{"compound": "loss of one H atom from adsorbed CCHC(C)CHO to the Ru(101̄1) surface, leaving CCHC(C)CO* and H*", "method": "optB88-vdW//rev-vdW-DF2", "remark": "the same calculation in rev-vdW-DF2 missed its lab check", "energy barrier for the surface reaction from the adsorbed initial state [eV]": 0.91}